- AlPt2Y (space group R-3m): PET-MAD-S 1.6 (machine-learned potential) Hill-averaged shear modulus G_H 46.98 GPa, polycrystalline Young's modulus (Hill) 124.1 GPa, stiffness matrix element C11 219.7 GPa, stiffness matrix element C12 104.0 GPa, stiffness matrix element C13 75.70 GPa, stiffness matrix element C33 135.3 GPa
- Mg4SnGe (space group P4/mmm): PET-OMAD-S (machine-learned potential) Hill-averaged shear modulus G_H 28.27 GPa, polycrystalline Young's modulus (Hill) 70.04 GPa, highest Γ-point phonon frequency of the simulation cell 294.1 cm⁻¹, ΔH_mix relative to Mg2Ge (Fm-3m) and Mg2Sn (Fm-3m) 14.24 meV/atom, VRH Poisson's ratio 0.239, longitudinal sound speed in the polycrystalline material 4.921 km s⁻¹
- NbPt4V3 (space group I4/mmm): SevenNet-0 (machine-learned potential) Hill-averaged shear modulus G_H 43.91 GPa, polycrystalline Young's modulus (Hill) 124.4 GPa, stiffness matrix element C11 257.3 GPa, stiffness matrix element C12 241.4 GPa, stiffness matrix element C13 228.8 GPa, stiffness matrix element C33 366.6 GPa
- As2C2MoTi3 (space group P3m1): PET-OMat-S (machine-learned potential) Hill-averaged shear modulus G_H 106.9 GPa, polycrystalline Young's modulus (Hill) 267.6 GPa, stiffness matrix element C11 285.1 GPa, stiffness matrix element C12 115.3 GPa, stiffness matrix element C13 126.0 GPa, stiffness matrix element C33 313.3 GPa
- IKO6Pt (space group P312): PBEsol Hill-averaged shear modulus G_H 26.98 GPa, polycrystalline Young's modulus (Hill) 69.87 GPa, stiffness matrix element C11 172.8 GPa, stiffness matrix element C12 87.58 GPa, stiffness matrix element C13 20.50 GPa
- Li2MgS4Sn (space group I-42m): PBEsol Hill-averaged shear modulus G_H 15.85 GPa, polycrystalline Young's modulus (Hill) 42.06 GPa, stiffness matrix element C11 55.85 GPa, stiffness matrix element C12 40.53 GPa, stiffness matrix element C13 32.14 GPa, stiffness matrix element C33 47.36 GPa
- BiInTe2 (space group C2/m): r2SCAN Hill-averaged shear modulus G_H 8.52 GPa, polycrystalline Young's modulus (Hill) 23.29 GPa, highest Γ-point phonon frequency of the simulation cell 159.0 cm⁻¹, VRH Poisson's ratio 0.367, longitudinal sound speed in the polycrystalline material 2.536 km s⁻¹, shear sound speed (polycrystalline) 1.162 km s⁻¹
- MoRu2W (space group I4/mmm): PET-OMAD-S (machine-learned potential) Hill-averaged shear modulus G_H 105.4 GPa, polycrystalline Young's modulus (Hill) 283.1 GPa, stiffness matrix element C11 379.4 GPa, stiffness matrix element C12 259.1 GPa, stiffness matrix element C13 259.1 GPa, stiffness matrix element C33 402.0 GPa
- Ag2GeHgS2Se2 (space group Fmm2): PBEsol Hill-averaged shear modulus G_H 15.80 GPa, polycrystalline Young's modulus (Hill) 43.59 GPa, VRH Poisson's ratio 0.379, longitudinal sound speed in the polycrystalline material 3.637 km s⁻¹, shear sound speed (polycrystalline) 1.606 km s⁻¹, Θ_D (elastic) 186.9 K
- Al3As3GaSb (space group R3m): PET-OMAD-S (machine-learned potential) Hill-averaged shear modulus G_H 34.10 GPa, polycrystalline Young's modulus (Hill) 86.32 GPa, stiffness matrix element C11 113.3 GPa, stiffness matrix element C12 38.69 GPa, stiffness matrix element C13 31.84 GPa, stiffness matrix element C33 121.0 GPa
- Al2BaInPd (space group I4mm): SevenNet-l3i5 (machine-learned potential) Hill-averaged shear modulus G_H 16.19 GPa, polycrystalline Young's modulus (Hill) 44.19 GPa, stiffness matrix element C11 79.29 GPa, stiffness matrix element C12 30.21 GPa, stiffness matrix element C13 51.36 GPa, stiffness matrix element C33 70.92 GPa
- CaSe4Sn3 (space group Pm-3m): PET-OMAD-S (machine-learned potential) Hill-averaged shear modulus G_H 23.99 GPa, polycrystalline Young's modulus (Hill) 62.64 GPa, highest Γ-point phonon frequency of the simulation cell 174.3 cm⁻¹, ΔH_mix relative to SnSe (Fm-3m) and CaSe (Fm-3m) -0.199 meV/atom, VRH Poisson's ratio 0.305, longitudinal sound speed in the polycrystalline material 3.894 km s⁻¹
- Al6CoZn2 (space group P-62m): SevenNet-0 (machine-learned potential) (remark: doubtful: it relaxed to a cell whose proportions differ from the given one's by over 8%) Hill-averaged shear modulus G_H 2.81 GPa, polycrystalline Young's modulus (Hill) 8.31 GPa, stiffness matrix element C11 108.3 GPa, stiffness matrix element C12 93.25 GPa, stiffness matrix element C13 63.58 GPa, stiffness matrix element C33 53.24 GPa
- Nb2Ni (space group I4/mcm): PET-OMat-S (machine-learned potential) Hill-averaged shear modulus G_H 58.35 GPa, polycrystalline Young's modulus (Hill) 158.5 GPa, stiffness matrix element C11 261.2 GPa, stiffness matrix element C12 152.5 GPa, stiffness matrix element C13 139.6 GPa, stiffness matrix element C33 289.2 GPa
- AgBr6Ti (space group P-1): PBEsol Hill-averaged shear modulus G_H 5.49 GPa, polycrystalline Young's modulus (Hill) 14.36 GPa, VRH Poisson's ratio 0.308, longitudinal sound speed in the polycrystalline material 2.121 km s⁻¹, shear sound speed (polycrystalline) 1.118 km s⁻¹, Θ_D (elastic) 119.8 K
- K2O6TeZr (space group Fm-3m): LDA+U Hill-averaged shear modulus G_H 115.2 GPa, polycrystalline Young's modulus (Hill) 283.9 GPa, stiffness matrix element C11 395.8 GPa, stiffness matrix element C12 67.55 GPa, stiffness matrix element C44 90.58 GPa